DFT results

Calculations on a (11-20)-oriented slab of CZr3 (about 8 Å thick, with titanium in place of the outermost zirconium) with DFT-PBEsol yield a mean nearest-neighbour distance of 2.322 Å, a vertical height h between the lowest and highest atoms of 6.241 Å and a minimum distance d_min from a substitution site to any atom in the rest of the slab of 2.035 Å.

With MACE-MPA-0 (machine-learned potential), we obtain for GePtZr2 [#11] a K0 of 129 GPa.

With DFT (r2SCAN), we obtain for Ag4Cd2SiGeS8 [Pm] a strong-absorption onset (α = 10 μm⁻¹) of 3.118 eV, a 589 nm reflectivity of 21.18 %, a 589 nm refractive index of 2.694, an Im(ñ) at 589 nm of 0.160, a 193 nm refractive index of 2.274 and an Im(ñ) at 193 nm of 1.581.

With hybrid DFT (HSE06), we obtain for AlNaSe2(100) [#140] (3.8 Å thick film) a computed smallest direct gap of 3.891 eV.

Calculations on GeLaPtSi [#11] with DFT (r2SCAN) yield a density of electronic states g(E) within roughly 0.4 eV on either side of the Fermi level of 0.342 states/eV per atom.

With DFT (r2SCAN), we obtain for Te substituting for Ta in Ta2VO6 [P42/mnm] (12.5% Te) (remark: not the ground state) a lattice constant a of 4.760 Å, a lattice parameter c of 9.257 Å, an average of the 6 shortest interatomic distances from the doping site of 2.148 Å and a change in cell volume per atom of 1.095 %.

With hybrid DFT (HSE06), we obtain for In5Sr [#191] (remark: doubtful) a density of electronic states g(E) within roughly 0.4 eV on either side of the Fermi level of 0.506 states/eV per atom.

Calculations on the (100) surface of TiNi3 [I4/mmm] (7.1 Å film) with MACE-MPA-0 (machine-learned potential) yield a surface formation energy of 2.34 J m⁻².

With DFT (r2SCAN), we obtain for an Ag substitutional on Ir in Al6IrSi2 [#157] (1 of 6 replaced) (remark: doubtful) a density of electronic states g(E) within roughly 0.4 eV on either side of the Fermi level of 0.249 states/eV per atom.

With r2SCAN-L, we obtain for CrCu2S4 [#121] a computed smallest direct gap of 0.662 eV.

Experimentally, bulk In2S3 (β, I41/amd) has a band gap of 2.0 eV (direct). With HISS, we obtain for In2S3(010) [#70] (10.7 Å thick film) a computed energy band gap of 2.28 eV.

With DFT (r2SCAN), we obtain for BeGeN2 [#122] a hole effective mass (harmonic mean over directions) of 0.525 m_e.

With HSE06+D3(BJ), we obtain for a sheet of Pt4S2Se3Te3 a computed largest spacing between adjacent energy levels near the Fermi level of 0.547 eV and a computed gap between the highest occupied and lowest unoccupied levels of 0.547 eV.

Calculations on Y4AlGa3O12 [P-1] with hybrid DFT (HSE06) yield an avg. distance from Al to its 6 NNs of 1.927 Å.

Calculations on Al5Pd2Zr [#139] with optB88-vdW yield a computed energy band gap of 0.00 eV.

With SevenNet-0 (machine-learned potential), we obtain for Br6GeRbSb [#149] an E_form of -1.01 eV atom⁻¹.

With PET-OMat-S (machine-learned potential), we obtain for a Ru substitutional on Ir in skutterudite As3Ir (1 of 8 replaced) a substitution energy of 0.40 eV.

Calculations on PdPt2Sr6(10-10) [#162] (12.7 Å thick film) with DFT (r2SCAN) yield a surface formation energy of 0.65 J m⁻².

Calculations on an atomically thin sheet of O5V2 [#14] (2 ML) with r2SCAN+D3(BJ) yield an ionization energy of 9.12 eV.

Calculations on an As substitutional on Sb in AlGa2PSb2 [#8] (1 of 10 replaced) with DFT (r2SCAN) yield a lattice constant a of 7.189 Å, a unit cell dimension b of 12.49 Å, a lattice parameter c of 4.153 Å, an average of the 4 shortest interatomic distances from the doping site of 2.491 Å and a change in cell volume per atom of -1.565 %.

With DFT (LDA), we obtain for a Rh substitutional on Co in cubic Laves phase Co2Nb (1 of 16 replaced) (remark: doubtful: it includes the strain energy of another functional's geometry) a substitution energy of 0.11 eV.

With PET-OMAD-S (machine-learned potential), we obtain for Sr5Ca2 [C2/c] a K0 of 13 GPa.

With hybrid DFT (HSE06), we obtain for GeO8SrV2 [#12] a lattice constant a of 8.505 Å, a unit cell dimension b of 5.505 Å, a lattice parameter c of 7.165 Å, a ρ of 3.865 g/cm3, a mean nearest-neighbour distance of 1.778 Å and a lattice parameter β (conventional cell) of 91.89 °.

Calculations on a Ca substitutional on Y in LaMg4Y [#216] (1 of 8 replaced) with DFT-PBEsol yield a substitution energy of -0.11 eV.